Within optB88-vdW, Y2Co6Al3B (P-6m2) (-3% uniaxial strain along [0001]) (remark: doubtful) is found to have a net magnetic moment μ of 0.00 μ_B/atom.